With DFT (PBE), we obtain for HfO2 (space group P6422) (at 4 GPa) a ρ_calc of 6.999 g/cm³, a ⟨dNN⟩ of 1.950 Å, a smallest first-neighbour distance of hafnium of 1.950 Å, a largest Hf–ligand distance in the first coordination shell of 1.950 Å and a volume change of -33.06 %. Experiment gives HfO2 (phase not stated) at ambient pressure a density of 10.2 g/cm³.
Calculations on Zn2HgS2Se (space group Cm) with MACE-MPA-0 (machine-learned potential) yield a polycrystalline shear modulus in the Voigt-Reuss-Hill approximation of 23.49 GPa, a Hill-averaged Young's modulus of 62.07 GPa, an isotropic Poisson ratio (VRH) of 0.321, a longitudinal sound speed in the polycrystalline material of 3.986 km s⁻¹, an isotropic aggregate VS of 2.046 km s⁻¹ and an elastic-constant Debye temperature TD of 238.5 K.
With PBE+D4, we obtain for orthorhombic ZnCdSeTe (space group Pmm2) a mean atomic volume of 28.7 A^3/atom.
With DFT (PBE), we obtain for a free-standing 2D crystal of Co₂Cl₃Br₃ (remark: without LO-TO splitting) a highest Γ-point phonon frequency of 333 cm^-1.